Computed values

Compound & Symmetry & System & Theory & Remark & Result \\
\hline
O-O dimer formed by self-trapped holes (peroxide, defect charge +2) in an amorphous oxide with cation ratio In:Ga:Zn = 2:3:1 & - & on atoms within a few Å of an O site at the top of the valence band, originally bonded to Ga at 1.86 Å, Zn at 1.88 Å, In at 2.06 Å, Fermi level at the conduction band minimum, against the perfect film & HSE06 (relaxed in HSE06) & a learned potential made the glass; not checked against measurements, and a related check on crystals missed; one site in one model; includes a lasting rearrangement of the glass & energy required to form the defect in charge state +2 3.86 eV \\
layer of atomic F on the Si-terminated CoSi2(111) surface & - & 4.0 at./nm² of F & RPBE on rescaled rev-vdW-DF2 geometries & the same calculation in rev-vdW-DF2 missed its lab check on pure metals; the thin clean slab is slightly more stable with its upper planes slid & mean adsorption energy per F atom (F taken from gaseous HF minus ½ H2, negative if exothermic) -1.04 eV \\
a 6-atom Au cluster on bare wurtzite ZnO(10-10) & - & lowest form found, unreacted with the surface & HSE06+D3(BJ)//r2SCAN+rVV10 & the same calculation in r2SCAN+rVV10 missed its lab check; a larger cell may hold a lower, longer shape & energy per atom to break the cluster up completely into isolated adatoms on the surface 1.15 eV; cluster binding energy per atom with respect to atoms in vacuum (> 0 if bound) 2.56 eV; binding energy relative to separate adsorbed clusters of 4 and 2 atoms (positive if bound) 0.88 eV \\
CH$_3$CCH(ads) on Al$_3$Sc(111) with Al/Sc termination & - & - & detailed balance with unit sticking on RPBE//rev-vdW-DF2 & the same calculation in rev-vdW-DF2 missed its lab check on binding energies & log10(k$_{des}$/s⁻¹) at 200 °C 2.5; log10(k$_{des}$/s⁻¹) at 300 °C 5.1; log10(k$_{des}$/s⁻¹) at 400 °C 6.8 \\
clean Ru(0001) & - & reaction Hf(NMe2)4 → C8H23HfN4* + H* (by C-H scission; Hf(NMe2)4 = tetrakis(dimethylamido)hafnium) at a full inhibitor layer of pyridine (bound by pyridine → pyridine*; 2.5 per nm²), A = 1.57 nm² per cell & r2SCAN+rVV10 & not checked against measurements; the inhibitors move aside, over an unknown barrier & ΔE$_{rxn}$ (separated reactants → adsorbed products) -0.34 eV \\
clean TiN(100) & - & reaction MoCl5 → MoCl4* + Cl* at a full inhibitor layer of pivalic acid (bound by tBuCOOH → C5H9O2* + ½ H2; 3.9 per nm²), less one molecule per cell,, 1.78 nm² slab cell, gas phase at 10 Pa & transition-state theory on optB88-vdW//r2SCAN+rVV10 & not checked against measurements; a product has no bond to the surface, and might desorb; each molecule is taken to wait as the bound ion; with estimated vibrations & log10 k$_r$ (reverse reaction, k$_r$ in s⁻¹) at 400 °C 5.2 \\
HfO$_2$:Mg (3.12 cat%) in the monoclinic P21/c phase with compensating V_O on 1.56% of sites & - & epitaxial constraint: polar phase (111), biaxial strain -1%, orientation of lowest energy for this phase, 1 SQS, Hf$_{31}$MgO$_{63}$ & DFT (r2SCAN) & not checked against measurements; the monoclinic phase is strongly distorted & smallest pseudocubic lattice constant 5.045 angstrom; intermediate edge length of the pseudocubic cell 5.161 angstrom; pseudocubic long-axis length 5.373 angstrom \\
Si$_4$O$_5$N$_2$ on (001) silicon & - & Si atom (bonded to 1 O at 1.62 Å, 1 N at 1.84 Å and 2 Si at 2.36 to 2.41 Å; 2.3 Å from the defect's centre; 0.7 Å into the Si from the interface) at interstitial H (charge +1; at the interface) in a stack & hybrid DFT (HSE06) & one small model of the interface & q$_{IAO}$(Si) in the ground state 0.92 e \\
RhAl (rhodium aluminide) & Pm-3m, no. 221 & free-standing 1.83 nm diameter [110] nanowire, Al$_{42}$Rh$_{42}$ per period, 84 atoms in total & DFT (r2SCAN) & - & mean bond-length relaxation (d$_{relaxed}$ − d$_{ideal}$)/d$_{ideal}$ from the ideal cut -0.7 %; maximum internuclear distance across the wire 17.6 angstrom \\
amorphous In-Ga-Zn oxide (In:Ga:Zn = 3:1:2) & - & O atom (bonded to 2 In, 1 Ga and 1 Zn; to 2 In and 1 Ga without the defect; 3.46 Å from the defect) at an O vacancy (charge 0; the missing O was bonded to 1 In, 2 Ga and 1 Zn; nearest metals In at 1.7 Å, Ga at 2.0 Å, Zn at 2.1 Å, Ga at 2.2 Å and In at 3.7 Å) & DFT (r2SCAN) & not checked against measurements; a learned potential made the glass; it may ionize in a larger cell; with the core hole its sign may differ & initial-state chemical shift of the O 1s binding energy from its mean in the defect-free film -0.11 eV; initial-state ΔBE(O 1s) vs. the same atom without the defect 0.30 eV \\
amorphous gallium zinc oxide with an atomic Ga:Zn ratio of 5:1 & - & H atom (neighbours Ga at 1.63 Å (which has 2 O), Ga at 1.70 Å (5 O); nearest O at 2.37 and 2.51 Å) at an O vacancy holding one H (charge -1; as H on metal; the missing O was bonded to 3 Ga; nearest metals Ga at 1.3 Å, Ga at 2.0 Å, Ga at 2.4 Å, Ga at 3.0 Å and Ga at 3.5 Å) & LAK on r2SCAN geometries & such values missed their lab check, which had only other elements; a learned potential made the glass; metals trap two of the electrons, and in HSE06 such forms are almost never as stable as charge +1 & C_Q(²H) 0.111 MHz; electric field gradient asymmetry parameter 0.10 \\
MeCHO adsorbed on hydroxylated α-Al2O3(0001), with 15.3 bridging OH per nm² & - & molecularly adsorbed at 0.73 per nm² & RPBE-D3//r2SCAN+rVV10 & not checked against measurements & adsorption energy E$_{ads}$ (negative = exothermic) -0.53 eV \\
atomic F adsorbate/NiAl(110) (mixed Al/Ni termination) & - & - & detailed balance with unit sticking on optB88-vdW//rev-vdW-DF2 & the same calculation in rev-vdW-DF2 missed its lab check on binding energies & log10(k$_{des}$/s⁻¹) at 200 °C -37.9; log10(k$_{des}$/s⁻¹) at 300 °C -28.8; log10(k$_{des}$/s⁻¹) at 400 °C -22.5 \\
N$_2$H$_4$* dissociation to 2 NH$_2$* on Mo(111) & - & - & RPBE//rev-vdW-DF2 & not checked against measurements & reaction energy relative to isolated adsorbed species, without coadsorbate interactions -2.84 eV \\
clean (100) surface of silicon with p(2×2) ordering of buckled dimers & - & surface Si atom (bonded to 3 Si, and to Si of the adsorbate; 0.4 Å below the adsorbate-free surface's top heavy atom) beside reacted SiI4 (split into I2Si (on Si) and 2 × I (on Si)), coverage = 0.85/nm2 & r2SCAN on r2SCAN+rVV10 geometries & other products may be lower & Bader atomic charge q(Si) in the electronic ground state 0.01 e; Bader charge of Si with the core hole (hole charge included) -1.37 e \\
amorphous indium gallium oxide with an atomic In:Ga ratio of 1:2 & - & Ga atom (bonded to 4 O at 1.82 to 1.87 Å) (the lower in coupling of 2 such), defect-free quenched configuration #2 & r2SCAN with semicore states & such values missed their lab check; a learned potential made the glass; the sign means little, as η is near 1 & ⁷¹Ga quadrupole coupling constant (C_Q) -19.7 MHz \\
hydroxylated m-HfO$_2$(-111), OH_t = 2.3 nm⁻² and OH_br = 2.3 nm⁻² (t = terminal, br = bridging) & - & reaction O-H* + HfCp(NMe2)3 → O-Hf(NMe2)3* + CpH (first ligand exchange), A = 1.31 nm² per surface cell & r2SCAN+rVV10 & - & transition-state interatomic distance of the H–C bond made in the reaction 1.29 angstrom; transition-state interatomic distance of the Hf–O bond made in the reaction 2.03 angstrom; d(O–H) at the TS (bond cleaved) 1.39 angstrom; length of the shortest of 5 scissile Hf–C bonds in the TS geometry 2.68 angstrom; TS bond length r(Hf–C), longest of 5 bonds broken in the reaction 3.56 angstrom; lower bound on the imaginary frequency of the transition state 896 cm^-1 \\
gas-phase electron-impact dissociative ionization SiF(NH$_2$) + e⁻ → F⁺ + Si(NH$_2$) + 2e⁻ & - & - & r2SCAN-D4//ωB97X-D3(BJ) & not checked against measurements & thermochemical threshold at 0 K 23.74 eV \\
gaseous InH2(OH2) & - & name: aquadihydridoindium & r2SCAN-D4//ωB97X-D3(BJ) & not checked against measurements & vertical ionization potential 7.06 eV; ionization energy (adiabatic) 5.88 eV; EA (vertical) 0.43 eV; adiabatic electron affinity (anion is a weakly bound complex of fragments) 1.46 eV; anion VDE (anion is a weakly bound complex of fragments) 2.15 eV \\
monoclinic zirconia & - & Ru at an interstitial site ($\mathrm{Ru_{i}}$), at the chemical-potential limit giving the lowest formation energy, Δμ(Ru) = 0 eV (elemental reference) & r2SCAN with HSE06 band edges & a lower state may be missing; not checked against measurements & energy of formation for net charge +2 with the electron chemical potential at the VBM -1.68 eV; energy of formation for net charge +1 with the electron chemical potential at the VBM 1.03 eV; energy of formation for net charge 0 with the electron chemical potential at the VBM 4.64 eV; energy of formation for net charge -1 with the electron chemical potential at the VBM 9.26 eV; energy of formation for net charge -2 with the electron chemical potential at the VBM 13.57 eV; midgap formation energy 3.52 eV \\
gaseous Rh(EtCp)(cod)⁻ & - & doublet, anion of: (1,5-cyclooctadiene)(ethylcyclopentadienyl)rhodium & ωB97X-D3(BJ) & the ion is at best metastable & shortest Rh–C bond length (central atom to ligand) 2.116 angstrom; longest center-to-ligand Rh–C distance 2.696 angstrom; EtCp-Rh-cod angle 178 degrees \\
gas-phase dissociation TeMe(vinyl)⁻ (in loosely held pieces) → TeMe + C2H3⁻ & - & - & ωB97M-V//ωB97X-D3(BJ) & not checked against measurements; the ion is at best metastable & D(0 K) 1.69 eV \\
La,W-codoped polar orthorhombic HfO$_2$ (Pca2₁) with 6.25% La and 3.12% W on the cation sites & - & stress-free, single Hf$_{29}$La$_2$WO$_{64}$ special quasirandom structure, collective polarization reversal through the Pbcm intermediate with oxygen crossing the cation planes & DFT (LDA) & the same calculation in r2SCAN+rVV10 missed its lab check; real films switch at far lower fields & intrinsic coercive field from the maximum slope of the switching path, forward 18.7 MV/cm; intrinsic E$_c$ from the steepest slope of the path (backward) 18.3 MV/cm \\
In-Ga-Zn oxide (amorphous, 2:2:1 metal atomic ratio) & - & O atom (bonded to 1 In, 1 Ga and 2 Zn; 3.24 Å from the defect) at interstitial H (charge -1; as a hydroxyl; nearest metals Zn at 2.5 Å, Ga at 2.5 Å, In at 2.7 Å, Ga at 2.8 Å and Ga at 2.8 Å) & HSE06 on r2SCAN geometries & such values missed their lab check; a learned potential made the glass; metals trap two of the electrons, and in HSE06 such forms are almost never as stable as charge +1 & ¹⁷O C_Q -2.04 MHz \\
V_O plus 2 N replacing 2 neighboring O, near the a-HfO$_2$/a-InGaZn$_4$O$_7$ heterointerface & - & 0.6 Å into the a-InGaZn$_4$O$_7$ from interface 1 & hybrid DFT (HSE06) & one site in one model; a metastable level; the glass itself may hold the carrier; includes a wider rearrangement of the stack; this method missed its lab check & (+1/0) charge transition level above the VBM of amorphous InGaZn$_4$O$_7$ 1.55 eV \\
InF$_3$(01-12) facet & - & reaction In(NMe2)* + F* + HNMe2(g) → In(NMe2)2* + HF(g) at a top In atom (originally bonded to 6 F), surface area of 1.17 nm² per cell & HSE06-D3(BJ)//r2SCAN+rVV10 & not checked against measurements & reaction energy of the ligand's uptake 0.79 eV \\
superlattice of alternating (111) layers of perovskite SrTiO$_3$ and CaZrO$_3$ & - & layers alternately 1 and 1 cation planes thick, stress-free, Pc space group & HSE06 on r2SCAN+rVV10 geometries & not checked against measurements & calculated band gap 4.52 eV \\
low-density amorphous InGaZnO$_4$ (4.75 g/cm³) & - & O vacancy (charge +1; the missing O was bonded to 1 Ga and 2 Zn; nearest metals Ga at 1.8 Å, Zn at 2.6 Å, Zn at 2.8 Å, In at 3.0 Å and Ga at 3.7 Å) & HSE06 on r2SCAN geometries & not checked against measurements; a learned potential made the glass; this form is never the stable one in HSE06 & second-moment width √M$_2$ of the full In, Ga and H ESR hyperfine envelope 121.5 mT; rms EPR linewidth ΔB$_{rms}$ (whole pattern, In, Ga and H hyperfine structure, top-contributing nucleus left out) 2.6 mT; fractional spin participation ratio in a supercell of approximately 170 atoms 0.022 \\
Au$_2$Y$_3$ & P4/mbm, no. 127 & DFT-r2SCAN optimised crystal structure & r2SCAN + spin-orbit coupling & - & v$_F$ (Fermi-surface average) 1.66 ×10⁵ m/s \\
(010)-oriented monoclinic HfO$_2$ between (110)-oriented tungsten electrodes with an additional 5.6 oxygen atoms per square nanometre & - & O atom (bonded to 2 Hf at 2.00 to 2.06 Å and 1 W at 2.01 Å; 1.9 Å into the monoclinic HfO2(010) from the electrode's outer plane) in a stack & DFT (r2SCAN) & one small model of the interface & net atomic charge of O from Bader analysis of the ground state -1.29 e; number of extra electrons on the core-ionised atom in bands within approximately 1 eV of the Fermi level -0.04 \\
amorphous indium gallium oxide with an atomic In:Ga ratio of 2:1 & - & O atom (bonded to 3 In; 2.68 Å from the defect) at an O vacancy holding one H (charge +1; as H on metal; the missing O was bonded to 3 In and 1 Ga; nearest metals In at 2.1 Å, Ga at 2.1 Å, In at 2.4 Å, In at 2.6 Å and In at 3.3 Å) & DFT (r2SCAN) & such values missed their lab check; a learned potential made the glass & ¹⁷O C_Q 4.55 MHz; electric field gradient asymmetry parameter 0.52 \\
elementary step CH$_3$CH(CH$_3$)CH$_3$* + * → CH$_3$CH(CH$_2$)CH$_3$* + H* on θ-CuAl$_2$(001) with Al termination & - & - & harmonic transition-state theory on r2SCAN+rVV10//rev-vdW-DF2 & the same calculation in rev-vdW-DF2 missed its lab check on barriers & log10 of the forward rate constant in s⁻¹ at 200 °C -1.6; log10 of the forward rate constant in s⁻¹ at 300 °C 0.8; log10 of the forward rate constant in s⁻¹ at 400 °C 2.4; log10(k$_{rev}$/s⁻¹) at 300 °C, per site at unit coverages 4.1; log10 of the reactive sticking probability at 300 °C -11.6 \\